First-principles data

At the DFT (PBEsol) level, germanium atom replacing ruthenium at the Σ3 [1-10](111) symmetric tilt grain boundary in RuAl of CsCl type (1 solute atom per 0.62 nm²) (remark: not checked against measurements) shows an impurity segregation energy at the most favourable site with respect to a substitutional lattice site in bulk RuAl (negative = exothermic) of -1.00 eV.

At the r2SCAN meta-GGA level, Mn_Al substitutional defect at the coincidence-site interface of RuAl(110) and cubic (3C) SiC(111) with Si termination (Γ = 1/1.64 atoms/nm², 13:20 interface supercell, twisted by 16.1°, SiC lattice strained 0.8% and -1.3%) (remark: not checked against measurements; an idealized interface, with no sites tried inside the SiC) shows an impurity segregation energy at the most favourable site with respect to a substitutional lattice site in bulk RuAl (negative = exothermic) of -0.04 eV.

According to RPBE, P replacing Al at the coincidence interface of RuAl(110) with O-terminated α-quartz SiO2(0001) (Γ = 1/1.26 atoms/nm², 10:6 interface supercell, twisted by 0°, SiO2 lattice strained 1.1% and -1%) (remark: not checked against measurements; an idealized interface, with no sites tried inside the SiO2; the partner has distorted; the host has moments that may be an artifact; the interface was relaxed in a higher electronic state) has an impurity segregation energy at the most favourable site with respect to a substitutional lattice site in bulk RuAl (negative = exothermic) of -0.43 eV.